| Formula | Space group | Case | Theory | Remark | Result |
|---|---|---|---|---|---|
| monoclinic hafnia | - | iridium on the hafnium site (Ir_Hf), net spin 1 μB at charge -4 and 0 μB at charge -5, in a metastable form at charge -4 | HISS | it has rearranged away from the named sites; one charge is never the lowest (negative U); an unsure charge correction | mass-weighted displacement ΔQ between the charge states (-4/-5) 3.51 amu^½ Å; largest displacement of an atom between the charge states (-4/-5) 0.16 Å |
| a-InGaZnO4 (low density, 5.53 g/cc) | - | In atom (with a share of the trapped electrons; neighbours O at 2.18, 2.28 and 2.42 Å; nearest metal Ga at 3.05 Å; 3.42 Å from the defect) at interstitial H (charge -1; as a hydroxyl; nearest metals Zn at 2.4 Å, Zn at 2.5 Å, Zn at 2.6 Å, In at 3.3 Å and Ga at 3.4 Å) | LAK on r2SCAN geometries | such values missed their lab check, which had only other elements; a learned potential made the glass; it may ionize in a larger cell; metals trap two of the electrons, and in HSE06 such forms are almost never as stable as charge +1; includes a lasting rearrangement of the glass | quadrupole coupling C_Q of ¹¹⁵In -230 MHz; field-gradient asymmetry η 0.51 |
| θ-aluminum oxide | - | v_O-mediated Cl_O diffusion, path: the lowest for long-range travel along one line, charge +3 | r2SCAN | not checked against measurements | lowest principal value of the saddle's elastic dipole less the ground state's orientation average (positive if it expands the crystal) -13.2 eV; middle principal value of the saddle's elastic dipole less the ground state's orientation average (positive if it expands the crystal) 7.3 eV; highest principal value of the saddle's elastic dipole less the ground state's orientation average (positive if it expands the crystal) 15.0 eV |
| Si2H6* → 2 SiH3* on Br-precovered Mo(110) (3.6 Br/nm²) | - | 1.12 nm² cell | harmonic transition-state theory on optB88-vdW//rev-vdW-DF2 | the same calculation in rev-vdW-DF2 missed its lab check on clean surfaces' barriers; it may split as it lands; only an estimate, as no saddle converged; further bonds break past the saddle | log10 of the forward rate constant in s⁻¹ (200 °C) 12.2; log10 of the forward rate constant in s⁻¹ (300 °C) 12.1; log10 of the forward rate constant in s⁻¹ (400 °C) 12.1 |
| adsorbate-free CoSi2(111) cut to expose an intact Si-Co-Si sandwich layer | - | intact adsorbed SiMe2(NMe2)2, coverage 0.91 per nm² | r2SCAN on r2SCAN+rVV10 geometries | - | work function with the adsorbate 3.02 eV |
| wurtzite Zn0.67Mg0.33O:Na (4.17% of cation sites) with compensating O vacancies (2.08% of O sites) | - | stress-free, one quasi-random Zn30Mg16Na2O47 cell | LDA | not checked against measurements | static permittivity perpendicular to c (at fixed strain) 7.41; static permittivity along c (at fixed strain) 8.68 |
| Ti_Al substitution at the CSL Σ3 (112)[1-10] symmetric tilt boundary in Al3Sc with the L1_2 structure | - | one solute atom per 1.64 nm² | PBEsol | not checked against measurements | segregation energy from a substitutional site in bulk Al3Sc (negative if bound) (most stable site) -1.25 eV |
| layered hexagonal (held flat) Al0.67Sc0.33N with La on 16.7% of the cation sites | - | clamped to the wurtzite phase's (0001) plane at -2% biaxial strain, one quasi-random Al24Sc16La8N48 cell | r2SCAN+rVV10 | not checked against measurements | energy relative to the wurtzite film 336.0 meV per formula unit |
| vapor-phase BH3 addition to WO2Cl2 producing WH(O)(BH2O)Cl2 | - | - | r2SCAN-D4//ωB97X-D3(BJ) | not checked against measurements | transition-state enthalpy at 298 K (relative to the separated reactants, singlet path, step 2 of 2) -75.6 kJ/mol |
| a-SiN:H with 20 at.% H (Si44N62H26 model) | - | reaction Si-H + CH3OH → Si-OCH3 + H2 of one molecule with one Si-H bond, at one 1.48 Å bond picked for a low transition state, with the attacked Si bonded to 1 H and 3 N, and the leaving H to 1 Si, before the molecule comes | r2SCAN+rVV10 | the glass is a bond-switching model | Bader charge of the attacked Si 2.96 e; Bader charge of the leaving H -0.66 e |
| reaction GaHI2⁺(g) → GaHI⁺(g) + I(g) | - | - | ωB97M-V//ωB97X-D3(BJ) | not checked against measurements | dissociation energy at 0 K 0.85 eV |
| clean ruthenium (0001) surface | - | reaction Hf(OiPr)4 → C12H27HfO4* + H* (by C-H scission; Hf(OiPr)4 = tetraisopropoxohafnium) at a full inhibitor layer of aniline (bound by aniline → C6H6N* + ½ H2; 1.9 per nm²), 1.57 nm² cell, gas at 10 Pa | transition-state theory on r2SCAN+rVV10 | not checked against measurements; an unconfirmed saddle; with estimated vibrations | Arrhenius activation energy of the reaction from the adsorbed state (250 °C) 0.95 eV; log10 of the prefactor of the reaction from the adsorbed state in s⁻¹ (250 °C) 13.1; log10 of the rate constant of the reaction from the adsorbed state in s⁻¹ (250 °C) 3.9; log10 of the reverse rate constant in s⁻¹ (250 °C) 8.2; log10 of the reaction probability per collision (250 °C) 0.0 |
| *SiH3I → *SiH3 + *I on TaSi2(10-12) (Si-terminated) | - | - | RPBE//rev-vdW-DF2 | it probably has a faster way to split; the saddle is mainly another motion than the bond's breaking; the reactant is unbound in this method, so this means little | activation barrier from the adsorbed reactant 0.21 eV |
| RuAl(110) (clean surface) | - | C atom (in CH3In; bonded to 3 H and In) of reacted InMe3 (split into CH3In (on Al and Ru) and 2 × CH3 (on Al and Ru)), coverage 1.00 per nm² | PBEsol ΔSCF on r2SCAN+rVV10 geometries | not checked against measurements; other products may be lower; a charge-transfer final state, so the main line may lie higher | core-level C 1s binding-energy shift (relative to C bonded to 3 H and In in gaseous InMe3, after adding the adsorbate-free surface's work function) -0.83 eV |
| SiI4/Si(100)-(2×1) with OH and H on opposite ends of each dimer and every OH on the same side of the row | - | coverage 0.85 per nm², intact | HSE06-D3//r2SCAN+rVV10 | not checked against measurements | adsorption energy (negative if bound) -0.89 eV |
| hydroxylated β-Ga2O3(010), with 5.8 terminal OH and 5.8 bridging OH per nm² | - | reaction O-H* + InMe2(dmp) → O-InMe(dmp)* + CH4 (first ligand exchange; dmp = 3-dimethylaminopropyl), 1.37 nm² cell | rev-vdW-DF2//r2SCAN+rVV10 | not checked against measurements; other bonds change too | reaction energy (from the separated reactants to the separated products) -1.59 eV; reaction energy (from the separated reactants to the adsorbed products, before desorption) -1.76 eV; desorption energy of the gaseous product 0.17 eV |
| Sn–Au pair (neutral atoms, isolated) | - | lowest electronic state found | scalar-relativistic r2SCAN | - | energy of the next electron configuration found above the lowest (0.4 Å apart) 0.61 eV; energy of the next electron configuration found above the lowest (0.5 Å apart) 0.07 eV; energy of the next electron configuration found above the lowest (0.6 Å apart) 0.62 eV; energy of the next electron configuration found above the lowest (1.2 Å apart) 0.12 eV; energy of the next electron configuration found above the lowest (1.4 Å apart) 0.23 eV; energy of the next electron configuration found above the lowest (1.5 Å apart) 0.42 eV |
| gas-phase DEA reaction HfCl3(OAc) + e⁻ → HfCl2(OAc)⁻ + Cl | - | - | PBE0-D3(BJ)//ωB97X-D3(BJ) | not checked against measurements | thermochemical threshold energy at 0 K 4.21 eV |
| TiPt8 | I4/mmm | - | PBEsol + Boltzmann transport | the same calculation in r2SCAN missed its lab check | phonon-limited resistivity at 373 K (along a) 14.2 μΩ cm; phonon-limited resistivity at 373 K (along c) 12.6 μΩ cm; phonon-limited resistivity at 373 K (averaged over directions) 13.6 μΩ cm |
| 4H-silicon carbide | P63mc | phosphorus on the carbon site paired with oxygen in an interstitial position (P_C–O_i), 4H polytype, charge -1, Cs symmetry, atom: the defect's O, with 3 Si as neighbours | r2SCAN | the structure may be metastable in r2SCAN | single-atom (Einstein) wavenumber (stiffest axis, with all other atoms held) 822 cm-1; single-atom (Einstein) wavenumber (middle axis, with all other atoms held) 735 cm-1; single-atom (Einstein) wavenumber (softest axis, with all other atoms held) 528 cm-1 |
| a-SiO2 | - | one NO molecule, at one cell's bottleneck, in a ring of 9 Si and 9 O atoms, centred 2.25 Å from the nearest atom of the undisturbed glass, closest contact O to O 2.51 Å, at the transition state | r2SCAN+rVV10 | a learned potential made the glass; the search can miss sites where the gas takes an electron or reacts | Bader charge of the molecule -0.02 e; share of the free molecule's spin that stays on it 0.97; bond length in the molecule 1.165 Å; largest displacement of an atom of the glass 0.31 Å; strain energy of the glass 0.31 eV |
| silicon-rich amorphous SiN:H network in which H makes up 13% of the atoms (Si52N56H16 cell) | - | reaction Si-H + HF → Si-F + H2 of one molecule with one Si-H bond, at one 1.48 Å bond picked as typical, with the attacked Si bonded to 1 H, 2 N and 1 Si, and the leaving H to 1 Si | r2SCAN+rVV10 | the glass is a bond-switching model | zero-point correction to the energy of the molecule beside the bond before it reacts (relative to the free gas and the empty glass) 0.06 eV; zero-point correction to the transition-state energy (relative to the free gas and the empty glass) 0.00 eV; zero-point correction to the reaction energy (from the free gas and the empty glass, with the by-product removed to the gas) -0.14 eV |
| Lu adatom on Al/Lu-terminated C15 Al2Lu(110) | - | ideal cut, lowest-energy termination | PBEsol + transition-state theory with r2SCAN vibrations | the same calculation in r2SCAN missed its lab check on pure metals' adatoms; its lowest form is Lu on Al's site plus Al adatom; a lower path may exist; this ideal face wouldn't be stable in equilibrium | log10 of the defect's own diffusion coefficient in cm²/s at 300 °C (across [-110]) -19.3; log10 of the surface mass-transport diffusivity δD in cm³/s at 100 °C (across [-110], stoichiometric crystal) -43.9; log10 of the surface mass-transport diffusivity δD in cm³/s at 300 °C (across [-110], stoichiometric crystal) -31.6; log10 of the surface mass-transport diffusivity δD in cm³/s at 400 °C (across [-110], stoichiometric crystal) -28.2 |
| beta-silicon nitride | P63/m | silicon self-interstitial (Si_i), net spin 1 μB at charge -1 and 0 μB at charge -2 | r2SCAN | such energies were too low in their lab check | vertical emission energy if radiative (electron capture at charge -1) 0.10 eV; vertical photoionization energy (electron release from charge -2) 2.57 eV; vertical emission energy if radiative (hole capture at charge -2) 2.42 eV; vertical photoionization energy (hole release from charge -1) 4.89 eV |